Simulation summary

Pb2SiGe3 (Cm) was studied in HSE12s, where its DOS near EF (about ±0.2 eV) equals 0.043 states/eV per atom.
Ru5TiSi4 (P4/mmm, #123) was studied in HSEsol, where its DOS near EF (about ±0.2 eV) equals 0.090 states/eV per atom.
PtCuF6 (R-3, #148) (-1% uniaxial strain along [0001]) was studied in DFT (PBEsol), where its DOS near EF (about ±0.2 eV) equals 0.684 states/eV per atom, its spin polarization P close to the Fermi level equals -99.87 %, its largest atomic spin magnetic moment equals 0.661 μ_B, its strain energy per atom equals 0.214 meV per atom and its uniaxial normal stress (compression negative) equals -0.478 GPa.
LaFe2 (Fd-3m) was studied in hybrid DFT (HSE06), where its DOS near EF (about ±0.2 eV) equals 0.707 states/eV per atom, its spin polarization P close to the Fermi level equals -23.33 % and its largest atomic spin magnetic moment equals 2.982 μ_B.
Sc2Co3Ga (R-3m) (at 5 GPa) was studied in r2SCAN+SOC, where its DOS near EF (about ±0.2 eV) equals 1.092 states/eV per atom.
SnAg4Ni (C2/m, #12) (on the lattice of PdAg4Sn) was studied in HSEsol, where its DOS near EF (about ±0.2 eV) equals 0.299 states/eV per atom.
Within DFT (r2SCAN), TiTaAu (P4/nmm) is found to have a DOS near EF (about ±0.2 eV) of 0.858 states/eV per atom, an intraband plasma frequency ωp (isotropic average) of 4.439 eV, a basal-plane Drude plasma energy ħω_p of 4.860 eV, a c-axis Drude plasma frequency of 3.444 eV, a ρ0λ averaged over transport directions of 10.15 10⁻¹⁶ Ω m² and a product of resistivity and electron mean free path in the ab plane of 8.289 10⁻¹⁶ Ω m².
WAlO4 (Cmmm) (-2% biaxial strain in the (001) plane) was studied in r2SCAN-L, where its DOS near EF (about ±0.2 eV) equals 0.161 states/eV per atom, its strain energy per atom equals 13.85 meV per atom and its mean biaxial stress (tension positive) equals -10.71 GPa.
Within DFT (r2SCAN), Ge5Si2C (P3m1) (+0.75% uniaxial strain along [11-20]) is found to have a DOS near EF (about ±0.2 eV) of 0.061 states/eV per atom, a strain energy per atom of 0.492 meV per atom and a uniaxial normal stress (compression negative) of 1.070 GPa.
Within hybrid DFT (HSE06), Zn3IrLa4 (P4/mmm, #123) is found to have a DOS near EF (about ±0.2 eV) of 0.574 states/eV per atom, a Hill shear modulus of 24.65 GPa, a polycrystalline Young's modulus (Hill) of 64.88 GPa, an elastic tensor component C11 of 98.51 GPa, an elastic tensor component C12 of 40.24 GPa and an elastic tensor component C13 of 41.26 GPa.
Within DFT (LDA), ZnAu3Sc2Mg2 (P-4m2, #115) is found to have a DOS near EF (about ±0.2 eV) of 0.531 states/eV per atom.
Within BLYP, Li2Hg2PSb (R3m) (-1.5% uniaxial strain along [1-100]) is found to have a DOS near EF (about ±0.2 eV) of 0.100 states/eV per atom.
AlGeS2 (R-3m, #166) was studied in OFR2, where its DOS near EF (about ±0.2 eV) equals 0.205 states/eV per atom and its average band velocity magnitude at EF equals 7.167 10⁵ m/s.
Ga3AuPt2Mg3 (P-62m, #189) was studied in DFT (PBEsol) (remark: doubtful), where its DOS near EF (about ±0.2 eV) equals 0.354 states/eV per atom.
ThSi2-type YSi2 (+3% uniaxial strain along [100], other dimensions held) was studied in DFT (LDA), where its DOS near EF (about ±0.2 eV) equals 0.450 states/eV per atom.
ZnInGe (P4/nmm) was studied in hybrid DFT (HSE06) (remark: doubtful), where its DOS near EF (about ±0.2 eV) equals 0.339 states/eV per atom.